Computed values

Calculations on the point defect Ba_{Cd} in CdTe with hybrid DFT (HSE06) yield a closest barium–tellurium distance, charge state 0 of 3.17 angstrom and a Ba dopant offset from the lattice site at q = 0 of 1.66 angstrom.

With r²SCAN+rVV10 in VASP, we obtain for EtOH adsorbed on GaN(10-10), with one F on each top Ga and one H on each top N (molecular adsorption, coverage 1.01 nm⁻²) (remark: not checked against measurements) an energy of adsorption, negative when adsorption is favorable of -0.93 eV.

With RPBE on r²SCAN geometries, we obtain for interstitial vanadium in TaC (space group No. 225) (remark: not checked against measurements) a dissolution energy of V, referenced to bulk V of 7.58 eV.

Calculations on the Te_{Si}–S_{Si} center in Si (spin magnetic moments of 0 and 1 μB in charge states +2 and +1, respectively) with DFT (r2SCAN) (remark: depends on the cell's size; such energies were too low in their lab check) yield a vertical emission energy for radiative electron capture at charge state +2 of 0.29 eV, an E_abs for electron photoemission to the conduction band from q = +1 (vertical) of 0.34 eV, an Eem for hole capture at q = +1 (vertical, if radiative) of 0.44 eV and a vertical photoionization energy for hole emission from charge state +2 of 0.48 eV.